Calculated properties

Ti4FeGe3 (space group I4/mcm) by r²SCAN -> states at the Fermi level per eV per atom of its element (Ti 3d) 0.94, states at the Fermi level per eV per atom of its element (Fe 3d) 0.48, states at the Fermi level per eV per atom of its element (Ge 4s) 0.008, states at the Fermi level per eV per atom of its element (Ge 4p) 0.072
triclinic C₁₃H₁₃ClN₂OS (space group P-1, triclinic) by r2SCAN+rVV10 -> energy above hull 219 meV/atom, cohesive energy 4.88 eV/atom, density 1.43 g/cm³
tetragonal La₂Ni₃AlSn₄ (space group P-4m2, tetragonal) by r²SCAN -> interband ε2 (3 eV) 14, interband ε2 (5 eV) 9.4
monoclinic La₁₀GaSi₅ (space group C2, monoclinic) by r²SCAN -> largest spin moment within a sphere 0.09 μB
cubic rubidium borohydride (space group F-43m, cubic) by r²SCAN -> distance to the next valence band 0.00 eV
NiPd2B (space group Pmma) by r²SCAN -> quadrupole coupling size (B) 0.487 MHz, highest NQR line (B) 0.272 MHz
orthorhombic Sr₂Ti₂O₅ (space group Cmmm, orthorhombic) by r2SCAN+U -> states at the Fermi level per eV per atom of its element (Sr 4d) 0.003, states at the Fermi level per eV per atom of its element (Ti 3d) 0.044, states at the Fermi level per eV per atom of its element (O 2p) 0.003
orthorhombic AgAu₄Al (space group Cmmm, orthorhombic) by r²SCAN -> states at the Fermi level 0.30 per eV per atom
monoclinic Y₆P₅S (space group C2/m, monoclinic) by r²SCAN -> formation energy -2.0 eV per atom
orthorhombic Ba₆AgZn₂ (space group Immm, orthorhombic) by r²SCAN -> nearest neighbours (Zn–Zn) 2.45 Å, nearest neighbours (Ba–Zn) 3.37 Å, nearest neighbours (Ba–Ag) 3.51 Å
monoclinic RhP₃O₉ (space group Cc, monoclinic) by r²SCAN -> calculated least direct gap slope with log volume -3.20 eV, hydrostatic bulk modulus 71.5 GPa
monoclinic MgTiAu₆ (space group C2/m, monoclinic) by r²SCAN -> electrons per atom (filled shells, Ti 3d) 2.9, band centre from the Fermi level (filled shells, Ti 3d) -2.13 eV, electrons per atom (filled shells, Au 5d) 9.7, band centre from the Fermi level (filled shells, Au 5d) -4.86 eV
y-yttrium disilicate by r2SCAN shifted to the HSE06 gap -> onset of direct absorption at 1 per μm 6.89 eV, calculated onset above band gap 0.50 eV, onset of direct absorption at 10 per μm 7.47 eV, direct absorption at 589 nm 0.00 per μm, efficiency of an ideal solar cell 0.5 μm thick by direct absorption 0.0 %
PtRh2S4 (space group Fd-3m) by r²SCAN -> unscreened plasma energy of free electrons 3.13 eV, lowest plasmon 5.74 eV, sunlight absorbed by an opaque piece 53 %, daylight through a 10 nm film 26 %, mean interband ε2 from 800 to 2500 nm 12
tetragonal Ag₄TiS₄ (space group I-42m, tetragonal) by r2SCAN shifted to the HSE06 gap -> refractive index at long wavelengths 2.61, electronic permittivity 6.80, refractive index at 589 nm 2.88, birefringence at long wavelengths 0.074, birefringence at 589 nm 0.071, onset of direct absorption at 1 per μm 2.72 eV
monoclinic BaFeCr₂O₈ (space group C2/m, monoclinic) by r2SCAN+U -> mean electron effective mass 1.70 electron masses
HfPd2Zn3 (space group P4mm) by r²SCAN -> nearest neighbours (Pd–Zn) 2.64 Å, nearest neighbours (Zn–Zn) 2.66 Å, nearest neighbours (Hf–Pd) 2.82 Å
hexagonal V₂WB₆ (space group P6/mmm, hexagonal) by r²SCAN -> interband ε2 (3 eV) 14, interband ε2 (5 eV) 8.2
monoclinic C₁₄H₁₀O₄S₂ (space group C2/c, monoclinic) by r2SCAN+rVV10 shifted to the HSE06 gap -> onset of direct absorption at 1 per μm 3.25 eV, calculated onset above band gap 0.00 eV, onset of direct absorption at 10 per μm 4.13 eV, direct absorption at 589 nm 0.00 per μm, efficiency of an ideal solar cell 0.5 μm thick by direct absorption 2.5 %
orthorhombic CaScGa₃ (space group Cmcm, orthorhombic) by r²SCAN -> nearest neighbours (Ga–Ga) 2.44 Å, nearest neighbours (Sc–Ga) 2.81 Å, nearest neighbours (Ca–Ga) 3.13 Å
Ca(O2)2 (space group P2/m) by r2SCAN+rVV10 -> volume 13 Å³ per atom
orthorhombic ZrCrB₄ (space group Pbam, orthorhombic) by r²SCAN -> elastic constant (C44) 219 GPa, elastic constant (C55) 218 GPa, elastic constant (C66) 257 GPa
monoclinic Ba₃Ag₄Sn₂ (space group C2/m, monoclinic) by r²SCAN -> states at Fermi level with spin-orbit coupling 0.49 per eV per atom
trigonal Li₂CeBr₆ (space group P-31c, trigonal) by r2SCAN+rVV10 -> mean Bader basin volume (Li) 3.9 Å³, mean Bader basin volume (Ce) 18.5 Å³, mean Bader basin volume (Br) 37.9 Å³